amorphous SiO2 with 4.1 OH per nm², etch step (*O)2Si(OH)2 + H2O(g) + NH3(g) → (*O)Si(OH)3 + *OH + NH3(g) (H2O breaking the Si-O back bond, with NH3 as the proton's relay; once the site has reacted with 1 H2O), at the Si that starts bonded to O at 1.61, O at 1.63, O at 1.63 and O at 1.63 Å, whose 1.63 Å bond breaks, 1.45 nm² cell by transition-state theory on RPBE//r2SCAN+rVV10 (remark: r2SCAN+rVV10 missed its lab check on barriers; a higher saddle may lie on the way; one patch of a glass that a learned potential made; one site of one small amorphous model; the products lie above the transition state; the surface is metastable, as it has a lower form) → decadic logarithm of the barrier-crossing rate constant in s⁻¹ from the adsorbed state at 25 °C -8.5, decadic logarithm of the barrier-crossing rate constant in s⁻¹ from the adsorbed state at 250 °C 0.4, decadic logarithm of the barrier-crossing rate constant in s⁻¹ from the adsorbed state at 600 °C 5.1
Si(110), with one H on each top Si atom, etch step (*Si)(*SiH)SiF2 + HF(g) + NH3(g) → (*Si)SiF3 + *SiH2 + NH3(g) (HF breaking the Si-Si chain bond, with NH3 as the proton's relay; once the site has reacted with 1 HF), 1.25 nm² cell by transition-state theory on rev-vdW-DF2//r2SCAN+rVV10 (remark: r2SCAN+rVV10 missed its lab check on barriers) → log10 of the rate constant of crossing the barrier in s⁻¹ (from an intermediate, 25 °C) 1.2, log10 of the rate constant of crossing the barrier in s⁻¹ (from an intermediate, 250 °C) 6.4, log10 of the rate constant of crossing the barrier in s⁻¹ (from an intermediate, 600 °C) 9.3
Si(001)-(2×1):H, reaction H* + H* → H2(g) (recombinative desorption) at the two atoms of one dimer (Ge-H and Ge-H), 2.36 nm² cell by transition-state theory on RPBE//r2SCAN+rVV10 (remark: r2SCAN+rVV10 missed its lab check on barriers) → log10 of the rate constant in s⁻¹ at 400 °C -1.3, log10 of the rate constant in s⁻¹ at 600 °C 2.1, log10 of the rate constant in s⁻¹ at 800 °C 4.3, log10 of the rate constant in s⁻¹ at 1000 °C 5.8